Lu-substituted wurtzite AlN (33.3% cation-site substitution) ((0001) film, -3% biaxial strain, one Al32Lu16N48 SQS) was studied in DFT (r2SCAN) (remark: the same calculation in r2SCAN+rVV10 missed its lab check), where its thickness-extensional coupling factor squared, k_t² equals 5.3 %.